First-principles data

Within r2SCAN, Ta4Nb3W (space group Pmna, orthorhombic) is found to have a states at the Fermi level of 1.14 per eV per atom.
CoNi2 (space group P21/m) was studied in r2SCAN, where its states at the Fermi level equals 1.07 per eV per atom.
K2AgSnBr6 (space group I4/m) was studied in r2SCAN+rVV10, where its states at the Fermi level equals 0.17 per eV per atom.
Within r2SCAN, PuRh2 (space group Fd-3m) is found to have a states at the Fermi level of 1.13 per eV per atom.
Within r2SCAN, FeRh3Ga4 (space group P4/mmm, tetragonal) is found to have a states at the Fermi level of 0.31 per eV per atom.
Within r2SCAN, Y7Rh2S2 (space group Imm2) is found to have a states at the Fermi level of 0.56 per eV per atom.
Within r2SCAN, CaYCu (space group I4mm, tetragonal) is found to have a states at the Fermi level of 0.73 per eV per atom.
CaBiAuSe3 (space group P2_1/m, monoclinic) was studied in r2SCAN+rVV10, where its states at the Fermi level equals 0.061 per eV per atom.
Hf6C3O2N (space group C2/m, monoclinic) was studied in r2SCAN, where its states at the Fermi level equals 0.23 per eV per atom.
Within r2SCAN, Ti2TaW2Mo4 (space group C2/m) is found to have a states at the Fermi level of 0.71 per eV per atom.
Within r2SCAN, Mn3Sn (space group Pm-3n, cubic) is found to have a states at the Fermi level of 0.63 per eV per atom.
Within r2SCAN, Ca4CuAuN2 (space group Amm2, orthorhombic) is found to have a states at the Fermi level of 0.082 per eV per atom.
Within r2SCAN+rVV10, Rb2SrTlSb2 (space group Pmc2_1, orthorhombic) is found to have a states at the Fermi level of 0.16 per eV per atom.
La6Sb2As3Te (space group C2/m, monoclinic) was studied in r2SCAN+rVV10, where its states at the Fermi level equals 0.22 per eV per atom.
Within r2SCAN, Rh2Pt8Sn (space group C2/m) is found to have a states at the Fermi level of 1.05 per eV per atom.
Within r2SCAN, Sc3AsN (space group Cmcm, orthorhombic) is found to have a states at the Fermi level of 0.62 per eV per atom.
Within r2SCAN, W2Ga2Al7 (space group C2/m, monoclinic) is found to have a states at the Fermi level of 0.28 per eV per atom.
LaNiCuAl5 (space group Imm2) was studied in r2SCAN, where its states at the Fermi level equals 0.30 per eV per atom.
Within r2SCAN, Ba2Zn3GaGe4 (space group P-4m2, tetragonal) is found to have a states at the Fermi level of 0.18 per eV per atom.
WRhIr2 (space group Amm2, orthorhombic) was studied in r2SCAN, where its states at the Fermi level equals 0.59 per eV per atom.
La3Zn2Ge2 (space group Immm, orthorhombic) was studied in r2SCAN, where its states at the Fermi level equals 0.43 per eV per atom.
Within r2SCAN, Mg4In4Sn (space group I4/mmm, tetragonal) is found to have a states at the Fermi level of 0.36 per eV per atom.
Ba2TaNbO6 (space group Fm-3m) was studied in r2SCAN, where its states at the Fermi level equals 0.29 per eV per atom.
CaAsP2 (space group P-1, triclinic) was studied in r2SCAN, where its states at the Fermi level equals 0.006 per eV per atom.